DFT results

formula	symmetry	functional	result
Li2CrTiSe4	P2/m	r²SCAN	Cr-3d N(E_F) per eV per Cr atom 0.22; Ti-3d N(E_F) per eV per Ti atom 1.55; Se-4p N(E_F) per eV per Se atom 0.091
Ti2Pd4In3	C2/m	r²SCAN	Ti-3d N(E_F) per eV per Ti atom 1.61; Pd-4d N(E_F) per eV per Pd atom 0.28; In-5s N(E_F) per eV per In atom 0.034; In-5p N(E_F) per eV per In atom 0.27
Tl3Cr2UTe6	C2/m	r²SCAN+rVV10	Te-5p N(E_F) per eV per Te atom 0.12
Ba4Pt	Cmce	r²SCAN+rVV10	Ba-5d N(E_F) per eV per Ba atom 0.54; Pt-5d N(E_F) per eV per Pt atom 0.053
Li2AgNpSe4	P2/m	r²SCAN	Ag-4d N(E_F) per eV per Ag atom 0.39; Np-6d N(E_F) per eV per Np atom 0.070; Np-5f N(E_F) per eV per Np atom 0.39; Se-4p N(E_F) per eV per Se atom 0.52
Y2TiMnSi2	P-4m2	r²SCAN	Y-4d N(E_F) per eV per Y atom 0.39; Ti-3d N(E_F) per eV per Ti atom 0.87; Mn-3d N(E_F) per eV per Mn atom 0.62; Si-3p N(E_F) per eV per Si atom 0.10
V4MnIr5	P4/mmm	r²SCAN	V-3d N(E_F) per eV per V atom 1.10; Mn-3d N(E_F) per eV per Mn atom 0.31; Ir-5d N(E_F) per eV per Ir atom 0.40
CrNi5	Amm2	r²SCAN	Cr-3d N(E_F) per eV per Cr atom 0.88; Ni-3d N(E_F) per eV per Ni atom 1.30
ScMnGa4	Pmma	r²SCAN	Sc-3d N(E_F) per eV per Sc atom 0.60; Mn-3d N(E_F) per eV per Mn atom 0.59; Ga-4s N(E_F) per eV per Ga atom 0.050; Ga-4p N(E_F) per eV per Ga atom 0.19
LaY2Mg	P4mm	r²SCAN	La-5d N(E_F) per eV per La atom 0.89; La-4f N(E_F) per eV per La atom 0.091; Y-4d N(E_F) per eV per Y atom 0.82
Fe3Ga2	C2/m	r²SCAN	Fe-3d N(E_F) per eV per Fe atom 0.59; Ga-4s N(E_F) per eV per Ga atom 0.034; Ga-4p N(E_F) per eV per Ga atom 0.18
Fe2PdO	Cm	r²SCAN	Fe-3d N(E_F) per eV per Fe atom 0.47; Pd-4d N(E_F) per eV per Pd atom 0.22; O-2p N(E_F) per eV per O atom 0.089
Sr2Ga	I4/mmm	r²SCAN+rVV10	Sr-4d N(E_F) per eV per Sr atom 0.33; Ga-4s N(E_F) per eV per Ga atom 0.031; Ga-4p N(E_F) per eV per Ga atom 0.42
Ba6IrN	C2/m	r²SCAN+rVV10	Ba-5d N(E_F) per eV per Ba atom 0.50; Ir-5d N(E_F) per eV per Ir atom 0.051; N-2p N(E_F) per eV per N atom 0.23
CrNi3Rh2	C2/m	r²SCAN	Cr-3d N(E_F) per eV per Cr atom 1.13; Ni-3d N(E_F) per eV per Ni atom 1.26; Rh-4d N(E_F) per eV per Rh atom 0.96
BaScPd	P4/nmm	r²SCAN	Ba-5d N(E_F) per eV per Ba atom 0.67; Sc-3d N(E_F) per eV per Sc atom 0.87; Pd-4d N(E_F) per eV per Pd atom 0.094
Sc7Hf2	P-31m	r²SCAN	Sc-3d N(E_F) per eV per Sc atom 0.90; Hf-5d N(E_F) per eV per Hf atom 0.75
Cr3Ni4Rh4	Immm	r²SCAN	Cr-3d N(E_F) per eV per Cr atom 0.83; Ni-3d N(E_F) per eV per Ni atom 1.20; Rh-4d N(E_F) per eV per Rh atom 0.76
Sr2YbReO6	Fm-3m	r²SCAN	Sr-4d N(E_F) per eV per Sr atom 0.061; Yb-5d N(E_F) per eV per Yb atom 0.061; Yb-4f N(E_F) per eV per Yb atom 2.33; Re-5d N(E_F) per eV per Re atom 1.49; O-2p N(E_F) per eV per O atom 0.17
BaSr3Zn2	P4mm	r²SCAN	Ba-5d N(E_F) per eV per Ba atom 0.70; Sr-4d N(E_F) per eV per Sr atom 0.59; Zn-3d N(E_F) per eV per Zn atom 0.005
Ni4Pd5	I4/mmm	r²SCAN	Ni-3d N(E_F) per eV per Ni atom 0.58; Pd-4d N(E_F) per eV per Pd atom 0.47
Ta2Ru3Sn	Pmmm	r²SCAN	Ta-5d N(E_F) per eV per Ta atom 0.75; Ru-4d N(E_F) per eV per Ru atom 0.64; Sn-5s N(E_F) per eV per Sn atom 0.042; Sn-5p N(E_F) per eV per Sn atom 0.15
Ba2S	P4/nmm	r²SCAN+rVV10	Ba-5d N(E_F) per eV per Ba atom 0.69; S-3p N(E_F) per eV per S atom 0.024
ordered Hf2.5Ti0.5Fe2	P4/mmm	r²SCAN	Hf-5d N(E_F) per eV per Hf atom 0.25; Ti-3d N(E_F) per eV per Ti atom 0.44; Fe-3d N(E_F) per eV per Fe atom 0.36